With r²SCAN+rVV10, we obtain for wurtzite AlN with 16.7% Gd on the cation sublattice ((0001) epitaxial film, -1% biaxial strain, alloy modeled by one Al40Gd8N48 SQS, polarization reversal of 48 formula units along the lowest path found without constraints) (remark: not checked against measurements) a polarisation switching barrier of 65.3 meV per formula unit.
Calculations on one HCl molecule in SiO2 (amorphous) with r²SCAN on r²SCAN+rVV10 geometries (remark: not checked against measurements; a learned potential made the glass) yield a median over 5 cells of the minimum solution energy (relative to the free gas, negative if bound) of -0.19 eV.
Calculations on aqueous [MoO(O2)3]²⁻ (roughly pentagonal bipyramidal, singlet, ligand bound by 6 O; ligand, in any protonation state: peroxide) with ωB97M-V/SMD//B3LYP-D4 with no outer waters yield a lowest Wiberg bond order from Mo to the ligand's O of 0.52, a highest Wiberg bond order from Mo to the ligand's O of 0.69 and a Mo–oxo Wiberg bond index of 1.67.
Calculations on HfO2:Co (Pca2₁, 6.25% cation-site substitution, 3.12% of O sites vacant for charge balance) (stress-free, single Hf30Co2O62 special quasirandom structure, collective polarization reversal through the Pbcm intermediate with oxygen crossing the cation planes) with LDA (remark: not checked against measurements) yield a polarisation switching barrier of 142.1 meV per formula unit, a relative energy of the reversed state (initial state = 0, dopants not redistributed) of 0.1 meV per formula unit and a spontaneous polarisation along c, taken as half the switched charge of 65.5 μC cm⁻².
Calculations on Cu on Hf's site in HfZrO4 (Pc) (polar orthorhombic phase, Hf and Zr in alternate (001) planes, charge -1, spin 1, about C1 symmetry, nucleus: Zr with 7 O at 2.04 to 2.28 Å, 3.5 Å from the atom with the most spin) with HSE (remark: hardly checked against measurements for such a metal; the isotropic part lacks core polarization) yield an axial hyperfine parameter b of ⁹¹Zr (defined by A∥ = a + 2b) of -1.45 MHz.
With ωB97X-D3(BJ), we obtain for gaseous CrO2H2 (name: dihydridodioxochromium) a net atomic charge of chromium in the Hirshfeld scheme of 0.70 e, a charge on each oxygen atom by Hirshfeld partitioning of -0.27 e and a charge on each hydrogen atom by Hirshfeld partitioning of -0.08 e.
Calculations on an O atom (neighbours Ga at 1.84 Å (which has 3 O), Zn at 1.96 Å (4 O), In at 2.07 Å (6 O); 3.0 Å from the defect) at an O vacancy (charge 0; the missing O was bonded to 1 Ga and 2 Zn; nearest metals Zn at 1.5 Å, Ga at 1.6 Å, Zn at 1.8 Å, Zn at 3.4 Å and In at 3.6 Å) in amorphous In-Ga-Zn oxide (In:Ga:Zn = 1:1:4) with LAK on r²SCAN geometries (remark: such values missed their lab check; a learned potential made the glass) yield a NQCC C_Q for ¹⁷O of 5.11 MHz and a quadrupolar asymmetry parameter η_Q of 0.48.
Calculations on Mo segregant at the coincidence interface between Cu(111) and β-Si3N4(0001) (one solute atom per 0.50 nm², with Si3N4 strained -0.3% and -0.3% to fit a 9:1 surface-cell match at 0° rotation) with GGA-PBEsol (remark: not checked against measurements; an idealized interface, with no sites tried inside the Si3N4) yield a minimum segregation energy over all sites, relative to a substitutional site in bulk Cu (negative if bound) of -0.47 eV.
With HSE06 on r²SCAN geometries, we obtain for an O atom (bonded to 1 In and 2 Ga; 3.70 Å from the defect) at an O vacancy (charge +2; the missing O was bonded to 3 In and 1 Zn; nearest metals In at 2.2 Å, Zn at 2.3 Å, In at 2.4 Å, In at 2.6 Å and Ga at 3.1 Å) in amorphous InGaZnO4 (remark: such values missed their lab check; a learned potential made the glass) a NQCC C_Q for ¹⁷O of 5.90 MHz.
With ωB97M-V//r²SCAN+rVV10, we obtain for the ligand transfer F* + SiHCl(CH3)2 → H* + SiFCl(CH3)2, which hands H to a top Zn atom (originally bonded to 4 F and 1 O) on fluorinated ZnO(10-10) in the wurtzite structure, 11.9×10¹⁴ F/cm² (1.34 nm² surface cell) (remark: not checked against measurements; the surface is metastable, as it has a lower form) a binding energy of the reactant on the surface before reaction (negative if bound) of -0.59 eV and a reaction energy from the separated reactants to the separated products, in the surface's lowest form found of -0.37 eV.
With r²SCAN+rVV10, we obtain for single Sn atom on suspended single-layer 1H-WSe2 with one V_Se in the top face (remark: not checked against measurements; assumes that the spin changes freely) a penetration barrier from above, relative to the landing site of 6.36 eV and a penetration barrier from below, relative to the landing site of 4.12 eV.
Calculations on TaReSi (P-62m) (at the r2SCAN equilibrium geometry) with r²SCAN + SOC yield an areal ballistic conductance for transport normal to the (0001) plane of 0.486 ×10¹⁵ S/m², an areal ballistic conductance for transport normal to the (10-10) plane of 0.342 ×10¹⁵ S/m², an areal ballistic conductance for transport normal to the (11-20) plane of 0.346 ×10¹⁵ S/m² and an areal ballistic conductance for transport normal to the (10-11) plane of 0.477 ×10¹⁵ S/m².
Calculations on randomly placed Ni vacancies in Ni2Si (Pnma) (5% of Ni sites, equivalent to 3.1 per 100 total lattice sites, no thermal vibrations, isotropic average) with r²SCAN + Kubo-Greenwood on PBEsol geometries (remark: not checked against measurements; the extrapolation to zero broadening is over 20% unsure; may be somewhat high, as the method gives the perfect crystal a resistivity too) yield a residual electrical resistivity of 29.2 micro-ohm cm and a specific residual resistivity of the defects ρ_0/c of 9.3 μΩ cm per % of sites.
With RPBE//rev-vdW-DF2, we obtain for MoO2(NH3)Br2* decomposition to MoO2(NH2)Br2* + H* over Mo/N-terminated β-Mo2N(001) (remark: this method puts whole depositions too far uphill) a reaction energy for separately adsorbed reactants and products of 0.32 eV.
With r²SCAN+rVV10, we obtain for a free-standing HfO2 slab (parent phase: tetragonal P42/nmc, orientation: (001), cation layers: 6) (planes indexed using lattice constants 3.6, 3.6, 5.2 Å, after adsorption of 2 HCl on each face of the 25 Å² cell) (remark: not checked against measurements) a surface stress along the 5.04 Å cell edge (tensile positive) of -4.35 N/m, a τ_⊥ (surface stress normal to the 5.04 Å cell edge, tension positive) of -4.35 N/m and a magnitude of the surface shear stress along the 5.04 Å cell edge of 0.60 N/m.
Calculations on a surface Al atom (bonded to 5 O, and to N of the adsorbate; 1.9 Å below the adsorbate-free surface's top heavy atom) beside intact adsorbed NH3 on amorphous Al2O3 with 7.2 OH per nm² (coverage 0.90 per nm²) with PBEsol ΔSCF on r²SCAN+rVV10 geometries (remark: one small patch, and a learned potential made the glass; the surface is metastable, as it has a lower form; its calibration, in a metal, may not carry over) yield an Al 2p3/2 binding energy (referenced to the vacuum level of the adsorbate-free surface, calibrated to one measured line) of 79.55 eV.
With TASK, we obtain for Cu3Au-type HfRh3 (remark: not checked against measurements) a ρλ at constant λ of 7.25 ×10⁻¹⁶ Ω m².
With B2GP-PLYP-D3(BJ)//ωB97X-D3(BJ), we obtain for the gas-phase ion-pair formation e⁻ + SiH3(iBu) → SiH2(iBu)⁺ + H⁻ + e⁻ (remark: not checked against measurements) a reaction threshold energy from thermochemistry at 0 K of 10.06 eV.
With LC-ωPBE-D3(BJ)/SMD//B3LYP-D4, we obtain for HF-assisted hydrolysis of the Si–O bond in Si(CH3)3-OSiH3 (a low-k organosilicate cluster model) in aqueous solution (3 extra explicit H2O, [etchant] = 1 M, direct route, no adduct) (remark: this method missed its lab check; the change with temperature is unreliable) a log10 of the per-bond transition state theory rate in s⁻¹ at 80 °C in 1 M etchant of -4.9.
Calculations on an N atom (bonded to 2 C and Si, and to Rh of the surface) of intact adsorbed SiMe3(NMe2) on Rh(111) (clean surface) (surface coverage 1.01 nm⁻²) with PBEsol ΔSCF on r²SCAN+rVV10 geometries (remark: its lab check passed, but had no case like this) yield a N 1s core-electron binding energy (CEBE) from E_F on a scale anchored to one measured line of 399.31 eV.
With DD-r²SCAN + one-dimensional multiphonon theory with HSE06 coupling, we obtain for Zn substituting for Al in AlN (spin magnetic moments of 1 and 0 μB in charge states 0 and -1, respectively) (remark: from an extrapolated curve; near or past the s-wave limit, so it only shows fast capture; such values missed their lab check badly, and real capture can be far faster) a direct multiphonon hole capture cross-section at 300 K, charge state -1 of 2.6e-14 cm².
With HSE06 on r²SCAN+rVV10 geometries, we obtain for planar-constrained hexagonal h-Al0.67Sc0.33N with 8.33% of the cations replaced by Y (film constrained in plane to the (0001) net of the wurtzite phase, equibiaxial strain +3%, alloy modeled by one Al28Sc16Y4N48 SQS) (remark: this method missed its lab check) a calculated energy gap (counting any defect levels) of 2.25 eV.
Calculations on Si2H6(ads) → SiH3SiH2(ads) + H(ads) on C54 TiSi2(111) (Si termination, CH3CH(CH3)O precoverage 4.4 nm⁻²) (surface cell area 1.36 nm²) with harmonic transition-state theory on r²SCAN+rVV10//rev-vdW-DF2 (remark: the same calculation in rev-vdW-DF2 missed its lab check on clean surfaces' barriers; the surface itself rearranges; the layer rearranges into a lower form than its reference; an adsorbed state may be short-lived; the layer has a lower arrangement that the search missed; counts from the reactant's rearranged layer; the top may be too high, as its layer is in a higher form than the reactant's; the search may have missed a lower arrangement of the layer; the barrier may be far too high, as the top wasn't joined to the reactant; no saddle, as the path falls straight to the products; further bonds break past the saddle) yield a decadic logarithm of the forward rate coefficient in s⁻¹ at 200 °C of 1.1, a decadic logarithm of the forward rate coefficient in s⁻¹ at 300 °C of 2.4 and a decadic logarithm of the forward rate coefficient in s⁻¹ at 400 °C of 3.3.
Calculations on the band of the bend of SiH bonded to three Si (18 modes per cell) on (111) face of silicon with one hydrogen atom chemisorbed on each outermost atom (cell area 1.2 nm²) with r²SCAN+rVV10 yield an intensity-weighted centroid of the harmonic frequencies of 624 cm-1 and a harmonic wavenumber after deuteration (H → D) of 462 cm-1.